| compound | space group | case | theory | mean atomic volume [Å^3/atom] |
|---|---|---|---|---|
| Ge3Si | P3m1 | -1.5% biaxial strain in the (0001) plane | Tersoff (force field) | 21.4 |